DFT results

[BEEF-vdW on rev-vdW-DF2 geometries] bare Pd(111), ordered monolayer of the thiol C4H10S (R-SH → RS* + ½ H2, R = butyl), 3.81 molecules per nm², 1 per cell (remark: this kind of calculation missed its lab check; r2SCAN+rVV10's magnetism here may be an artefact; such changes were mostly too negative): change in work function on coating = -1.41 eV
[BEEF-vdW on rev-vdW-DF2 geometries] uncoated RuAl(110) substrate, ordered monolayer of the thiol C11H24OS (R-SH → RS* + ½ H2, R = 11-hydroxyundecyl), 3.19 molecules per nm², 2 per cell (remark: this kind of calculation missed its lab check; r2SCAN+rVV10's magnetism here may be an artefact; such changes were mostly too negative): change in work function on coating = -1.03 eV
[rev-vdW-DF2] clean Co(0001) single-crystal surface, ordered monolayer of the phosphonic acid C18H39O3P (R-PO(OH)2 → RPO3* + H2, R = octadecyl), 3.81 molecules per nm², 1 per cell (remark: this kind of calculation missed its lab check; such changes were mostly too negative): change in work function on coating = -0.83 eV
[r2SCAN+rVV10 on rev-vdW-DF2 geometries] bare rutile SnO₂(110), ordered monolayer of the phosphonic acid C11H25O4P (R-PO(OH)2 → RPO3H* + H*, R = 11-hydroxyundecyl, H* on a surface anion), 3.11 molecules per nm², 2 per cell (remark: this kind of calculation missed its lab check; sensitive to the slab's thickness; such changes were mostly too negative; a proton has passed between the heads, so the equation gives their average form): change in work function on coating (the step in the vacuum level, with no band bending) = -1.42 eV
[BEEF-vdW on rev-vdW-DF2 geometries] uncoated GaN(101̄0) substrate, ordered monolayer of the sulfonic acid C6H6O3S (R-SO3H → RSO3* + H*, R = phenyl, H* on a surface anion), 4.06 molecules per nm², 2 per cell (remark: this kind of calculation missed its lab check; such changes were mostly too negative): change in work function on coating (the step in the vacuum level, with no band bending) = -1.07 eV
[optB88-vdW on rev-vdW-DF2 geometries] clean Ni(111) single-crystal surface, ordered monolayer of the alkyne C8H6 (R-C≡CH → RCC* + ½ H2, R = phenyl), 4.81 molecules per nm², 2 per cell (remark: this kind of calculation missed its lab check; such changes were mostly too negative; noisy by about 0.05 eV): change in work function on coating = -1.41 eV
[BEEF-vdW on rev-vdW-DF2 geometries] clean Ag(111) single-crystal surface, ordered monolayer of the carboxylic acid C3H6O2 (R-COOH → RCOO* + ½ H2, R = ethyl), 5.56 molecules per nm², 2 per cell (remark: this kind of calculation missed its lab check; such changes were mostly too negative): change in work function on coating = -0.01 eV
[rev-vdW-DF2] clean Cu(110) single-crystal surface, ordered monolayer of the phosphonic acid C6H7O3P (R-PO(OH)2 → RPO3H* + ½ H2, R = phenyl), 3.19 molecules per nm², 2 per cell (remark: this kind of calculation missed its lab check; such changes were mostly too negative; a thicker slab binds a little more weakly): change in work function on coating = -1.20 eV
[r2SCAN+rVV10 on rev-vdW-DF2 geometries] clean Re(0001) single-crystal surface, ordered monolayer of the carboxylic acid C9H18O2 (R-COOH → RCOO* + ½ H2, R = octyl), 3.81 molecules per nm², 1 per cell (remark: this kind of calculation missed its lab check; such changes were mostly too negative): change in work function on coating = -1.76 eV
[rev-vdW-DF2] bare CoSi2(111), ending in a Si-Co-Si trilayer, ordered monolayer of the thiol C4H10S (R-SH → RS* + ½ H2, R = butyl), 3.28 molecules per nm², 2 per cell (remark: this kind of calculation missed its lab check; such changes were mostly too negative): change in work function on coating = -1.52 eV
[BEEF-vdW on rev-vdW-DF2 geometries] clean Au(111) single-crystal surface, ordered monolayer of the alkyne C8H6 (R-C≡CH → RCC* + ½ H2, R = phenyl), 3.43 molecules per nm², 1 per cell (remark: this kind of calculation missed its lab check; such changes were mostly too negative; without the herringbone reconstruction): change in work function on coating = -1.64 eV
[rev-vdW-DF2] clean Nb(110) single-crystal surface, ordered monolayer of the amine C4H11N (R-NH2 → RNH2*, R = butyl), 5.21 molecules per nm², 2 per cell (remark: this kind of calculation missed its lab check; such changes were mostly too negative): change in work function on coating = -2.79 eV
[optB88-vdW on rev-vdW-DF2 geometries] bare TiN(100), ordered monolayer of the carboxylic acid C8H8O2 (R-COOH → RCOO* + ½ H2, R = benzyl), 3.74 molecules per nm², 1 per cell (remark: this kind of calculation missed its lab check; such changes were mostly too negative; noisy by about 0.05 eV): change in work function on coating = 0.43 eV
[optB88-vdW on rev-vdW-DF2 geometries] bare wurtzite ZnO(101̄0), ordered monolayer of the sulfonic acid C8H18O3S (R-SO3H → RSO3* + H*, R = octyl, H* on a surface anion), 3.98 molecules per nm², 2 per cell (remark: this kind of calculation missed its lab check; such changes were mostly too negative): change in work function on coating (the step in the vacuum level, with no band bending) = -0.11 eV
[rev-vdW-DF2] hydroxylated α-Al₂O₃(0001) (15.3 bridging OH/nm²), ordered monolayer of the aminosilane C15H35NOSi (O-H* + R-SiMe2(NMe2) → O-SiMe2R* + HNMe2, R = 11-hydroxyundecyl), 3.41 molecules per nm², 2 per cell (remark: this kind of calculation missed its lab check; such changes were mostly too negative): change in work function on coating (the step in the vacuum level, with no band bending) = 0.09 eV
[BEEF-vdW on rev-vdW-DF2 geometries] bare hexagonal La2O3(0001), ordered monolayer of the alcohol C4H10O (R-OH → RO* + H*, R = butyl, H* on a surface anion), 3.74 molecules per nm², 2 per cell (remark: this kind of calculation missed its lab check; such changes were mostly too negative; includes a rearrangement of the surface): change in work function on coating (the step in the vacuum level, with no band bending) = -1.16 eV
[BEEF-vdW on rev-vdW-DF2 geometries] clean Rh(111) single-crystal surface, ordered monolayer of the thiol C12H10S (R-SH → RS* + ½ H2, R = biphenyl-4-yl), 4.6 molecules per nm², 2 per cell (remark: this kind of calculation missed its lab check; such changes were mostly too negative): change in work function on coating = -2.07 eV
[rev-vdW-DF2] bare Al(111), ordered monolayer of the sulfonic acid C12H26O3S (R-SO3H → RSO3* + ½ H2, R = dodecyl), 4.15 molecules per nm², 2 per cell (remark: this kind of calculation missed its lab check; such changes were mostly too negative; a thicker slab binds a little more weakly): change in work function on coating = -1.08 eV
[optB88-vdW on rev-vdW-DF2 geometries] hydroxyl-covered m-ZrO₂(1̄11) bearing 4.5 bridging OH/nm², ordered monolayer of the silanetriol C10H7F17O3Si (O-H* + R-Si(OH)3 → O-Si(OH)2R* + H2O, R = 1H,1H,2H,2H-perfluorodecyl), 2.25 molecules per nm², 1 per cell (remark: this kind of calculation missed its lab check; such changes were mostly too negative; the silanes aren't cross-linked; protons moved, so the layer isn't quite the equation's product; includes a rearrangement of the surface): change in work function on coating (the step in the vacuum level, with no band bending) = 0.34 eV
[optB88-vdW on rev-vdW-DF2 geometries] bare tetragonal SrTiO3(001), TiO2-ended, ordered monolayer of C6H6O (R-OH → RO* + H*, R = phenyl, H* on a surface anion), 2.2 molecules per nm², 2 per cell (remark: this kind of calculation missed its lab check; such changes were mostly too negative): change in work function on coating (the step in the vacuum level, with no band bending) = 0.10 eV
[rev-vdW-DF2] bare Ir(111), ordered monolayer of the thiol C6H6S (R-SH → RS* + ½ H2, R = phenyl), 3.93 molecules per nm², 2 per cell (remark: this kind of calculation missed its lab check; such changes were mostly too negative): change in work function on coating = -1.88 eV
[rev-vdW-DF2] uncoated NiAl(110) substrate, ordered monolayer of the alkyne C20H38 (R-C≡CH → RCC* + ½ H2, R = octadecyl), 4.33 molecules per nm², 1 per cell (remark: this kind of calculation missed its lab check; such changes were mostly too negative): change in work function on coating = -1.39 eV
[BEEF-vdW on rev-vdW-DF2 geometries] bare θ-TaN(0001), ending in Ta, ordered monolayer of the phosphonic acid C10H6F17O3P (R-PO(OH)2 → RPO3H* + ½ H2, R = 1H,1H,2H,2H-perfluorodecyl), 3.84 molecules per nm², 2 per cell (remark: this kind of calculation missed its lab check; such changes were mostly too negative; a head's P has sunk onto the metal, so it's no plain phosphonate; a packing that reacted further is lower, so the layer may not last; a proton has passed between the heads, so the equation gives their average form): change in work function on coating = -0.06 eV
[optB88-vdW on rev-vdW-DF2 geometries] bare rutile TiO₂(110), ordered monolayer of the amine C4H11N (R-NH2 → RNH2*, R = butyl), 5.23 molecules per nm², 2 per cell (remark: this kind of calculation missed its lab check; sensitive to the slab's thickness; such changes were mostly too negative; not every molecule is bonded to the surface): change in work function on coating (the step in the vacuum level, with no band bending) = -1.82 eV